First-principles data

Formula & Symmetry & Theory & Result \\
\hline
potassium mercury oxide (K2HgO2) & I4/mmm & DFT-r2SCAN & EFG Vzz (K) 2.56 ×10²¹ V/m²; ηQ(K) 0.00; size of the K NMR quadrupolar coupling CQ 3.73 MHz; highest-frequency K NQR line 1.86 MHz; EFG Vzz (O) 14.3 ×10²¹ V/m²; ηQ(O) 0.00 \\
copper scandium selenide (CuScSe2) & C2/m & DFT-r2SCAN & EFG Vzz (Cu) -2.23 ×10²¹ V/m²; ηQ(Cu) 0.35; size of the Cu NMR quadrupolar coupling CQ 11.9 MHz; highest-frequency Cu NQR line 6.05 MHz \\
palladium zirconium sulfide (PdZr3S6) & R-3 & DFT-r2SCAN & EFG Vzz (S) 3.98 ×10²¹ V/m²; ηQ(S) 0.37; size of the S NMR quadrupolar coupling CQ 6.67 MHz; highest-frequency S NQR line 3.41 MHz \\
intermetallic ZrMoMn & Imma & DFT-r2SCAN & EFG Vzz (Zr) -1.80 ×10²¹ V/m²; ηQ(Zr) 0.13; size of the Zr NMR quadrupolar coupling CQ 7.67 MHz; highest-frequency Zr NQR line 2.29 MHz; EFG Vzz (Mo) 8.26 ×10²¹ V/m²; ηQ(Mo) 0.16 \\
niobium iron germanide (Nb2Fe3Ge) & P63/mmc & DFT-r2SCAN & EFG Vzz (Ge) -2.89 ×10²¹ V/m²; ηQ(Ge) 0.00; size of the Ge NMR quadrupolar coupling CQ 13.7 MHz; highest-frequency Ge NQR line 2.28 MHz \\
intermetallic Ca2NiZn & Amm2 & DFT-r2SCAN & EFG Vzz (Ni) 1.32 ×10²¹ V/m²; ηQ(Ni) 0.42; size of the Ni NMR quadrupolar coupling CQ 5.18 MHz; highest-frequency Ni NQR line 2.67 MHz; EFG Vzz (Zn) -5.25 ×10²¹ V/m²; ηQ(Zn) 0.69 \\
holmium aluminum silicide (Ho2Al3Si2) & C2/m & DFT-r2SCAN & EFG Vzz (Si) 2.00 ×10²¹ V/m²; ηQ(Si) 0.60 \\
PbGe2Cl6 & C2/c & r²SCAN+rVV10 & EFG Vzz (Pb) -12.0 ×10²¹ V/m²; ηQ(Pb) 0.67; EFG Vzz (Ge) -9.90 ×10²¹ V/m²; ηQ(Ge) 0.33; size of the Ge NMR quadrupolar coupling CQ 46.9 MHz; highest-frequency Ge NQR line 7.75 MHz \\
Al1 Bi1 C2 Ti4 & P-6m2 & DFT-r2SCAN & EFG Vzz (Bi) -57.8 ×10²¹ V/m²; ηQ(Bi) 0.00; size of the Bi NMR quadrupolar coupling CQ 590 MHz; highest-frequency Bi NQR line 98.3 MHz \\
barium cerium indium selenide (Ba2CeInSe5) & Cmc21 & r²SCAN+rVV10 & EFG Vzz (In) 9.17 ×10²¹ V/m²; ηQ(In) 0.92; size of the In NMR quadrupolar coupling CQ 171 MHz; highest-frequency In NQR line 26.5 MHz \\
yttrium platinum chromium oxide (YPtCrO6) & P-31c & DFT-r2SCAN & EFG Vzz (O) 9.09 ×10²¹ V/m²; ηQ(O) 0.74; size of the O NMR quadrupolar coupling CQ 5.63 MHz; highest-frequency O NQR line 1.56 MHz \\
silver palladium selenide (AgPd6Se8) & R-3 & DFT-r2SCAN & EFG Vzz (Ag) -7.03 ×10²¹ V/m²; ηQ(Ag) 0.00 \\
intermetallic CaYRu4 & F-43m & DFT-r2SCAN & EFG Vzz (Ca) 0.00 ×10²¹ V/m²; EFG Vzz (Y) 0.00 ×10²¹ V/m²; EFG Vzz (Ru) -3.82 ×10²¹ V/m²; ηQ(Ru) 0.00; size of the Ru NMR quadrupolar coupling CQ 42.5 MHz; highest-frequency Ru NQR line 12.7 MHz \\
bismuth nickel manganese oxide & P21/c & r²SCAN+U & EFG Vzz (Bi) -11.4 ×10²¹ V/m²; ηQ(Bi) 0.43; size of the Bi NMR quadrupolar coupling CQ 116 MHz; highest-frequency Bi NQR line 19.1 MHz; EFG Vzz (Ni) -0.81 ×10²¹ V/m²; ηQ(Ni) 0.35 \\
intermetallic MgAg2Au & I-4m2 & DFT-r2SCAN & EFG Vzz (Mg) -0.04 ×10²¹ V/m² \\
Li1 Mg3 O11 P3 & Pnma & DFT-r2SCAN & EFG Vzz (Li) 0.161 ×10²¹ V/m²; ηQ(Li) 0.31; size of the Li NMR quadrupolar coupling CQ 0.156 MHz; highest-frequency Li NQR line 0.079 MHz \\
rubidium yttrium selenide (RbYSe2) & R-3m & r²SCAN+rVV10 & EFG Vzz (Rb) -5.47 ×10²¹ V/m²; ηQ(Rb) 0.00; size of the Rb NMR quadrupolar coupling CQ 17.7 MHz; highest-frequency Rb NQR line 8.84 MHz; EFG Vzz (Y) 1.33 ×10²¹ V/m²; ηQ(Y) 0.00 \\
YPSe2S2 & P-1 & r²SCAN+rVV10 & EFG Vzz (Y) -3.72 ×10²¹ V/m²; ηQ(Y) 0.78; EFG Vzz (P) -1.79 ×10²¹ V/m²; ηQ(P) 0.35 \\
intermetallic Zr4NiPd & Cmmm & DFT-r2SCAN & EFG Vzz (Ni) -1.92 ×10²¹ V/m²; ηQ(Ni) 0.06; size of the Ni NMR quadrupolar coupling CQ 7.53 MHz; highest-frequency Ni NQR line 3.77 MHz; EFG Vzz (Pd) -5.12 ×10²¹ V/m²; ηQ(Pd) 0.02 \\
scandium plutonium fluoride (ScPuF6) & Fm-3m & r²SCAN+U & EFG Vzz (Sc) -0.55 ×10²¹ V/m²; ηQ(Sc) 0.00; size of the Sc NMR quadrupolar coupling CQ 2.93 MHz; highest-frequency Sc NQR line 0.627 MHz; EFG Vzz (F) 5.17 ×10²¹ V/m²; ηQ(F) 0.03 \\
Ti4AlPN2 & P-6m2 & DFT-r2SCAN & EFG Vzz (N) 0.08 ×10²¹ V/m²; ηQ(N) 0.00; size of the N NMR quadrupolar coupling CQ 0.038 MHz; highest-frequency N NQR line 0.028 MHz \\
intermetallic LaAgIn & P-6m2 & DFT-r2SCAN & EFG Vzz (La) -0.65 ×10²¹ V/m²; ηQ(La) 0.00; size of the La NMR quadrupolar coupling CQ 3.22 MHz; highest-frequency La NQR line 0.689 MHz; EFG Vzz (Ag) 18.2 ×10²¹ V/m²; ηQ(Ag) 0.00 \\
RePO5 & C2/c & DFT-r2SCAN & EFG Vzz (Re) 11.2 ×10²¹ V/m²; ηQ(Re) 0.55; size of the Re NMR quadrupolar coupling CQ 524 MHz; highest-frequency Re NQR line 149 MHz; EFG Vzz (P) 4.09 ×10²¹ V/m²; ηQ(P) 0.15 \\
intermetallic Ba4AgAu3 & Pm & DFT-r2SCAN & EFG Vzz (Ag) 5.91 ×10²¹ V/m²; ηQ(Ag) 0.98 \\
intermetallic Mg2MnAu9 & P4/mmm & DFT-r2SCAN & EFG Vzz (Mg) -0.01 ×10²¹ V/m² \\
rubidium indium bromide (RbInBr6) & P1 & r²SCAN+rVV10 & EFG Vzz (Rb) -2.10 ×10²¹ V/m²; ηQ(Rb) 0.55; size of the Rb NMR quadrupolar coupling CQ 6.79 MHz; highest-frequency Rb NQR line 3.56 MHz; EFG Vzz (In) -2.46 ×10²¹ V/m²; ηQ(In) 0.33 \\
intermetallic YPt2In2 & P4/nmm & DFT-r2SCAN & EFG Vzz (Y) 8.20 ×10²¹ V/m²; ηQ(Y) 0.00 \\
radium manganese thorium sulfide (Ra3MnThS6) & R-3c & r²SCAN+rVV10 & EFG Vzz (Th) -47.1 ×10²¹ V/m²; ηQ(Th) 0.00; size of the Th NMR quadrupolar coupling CQ 3539 MHz; highest-frequency Th NQR line 1062 MHz; EFG Vzz (S) 1.57 ×10²¹ V/m²; ηQ(S) 0.44 \\
hafnium copper tin carbide (Hf4CuSnC2) & P-6m2 & DFT-r2SCAN & EFG Vzz (C) 0.18 ×10²¹ V/m²; ηQ(C) 0.00 \\
Ga2 Pb1 S2 Se2 & Cccm & r²SCAN+rVV10 & EFG Vzz (Pb) -9.37 ×10²¹ V/m²; ηQ(Pb) 0.52; EFG Vzz (Ga) -3.08 ×10²¹ V/m²; ηQ(Ga) 0.06; size of the Ga NMR quadrupolar coupling CQ 12.7 MHz; highest-frequency Ga NQR line 6.37 MHz \\
bismuth indium sulfide (BiIn2S4) & Imma & r²SCAN+rVV10 & EFG Vzz (Bi) -16.7 ×10²¹ V/m²; ηQ(Bi) 0.13; size of the Bi NMR quadrupolar coupling CQ 171 MHz; highest-frequency Bi NQR line 28.4 MHz \\
Fr1 Na2 S4 Sb1 & I-42m & r²SCAN+rVV10 & EFG Vzz (Fr) -5.54 ×10²¹ V/m²; ηQ(Fr) 0.00; EFG Vzz (Na) 1.23 ×10²¹ V/m²; ηQ(Na) 0.00; size of the Na NMR quadrupolar coupling CQ 3.09 MHz; highest-frequency Na NQR line 1.54 MHz \\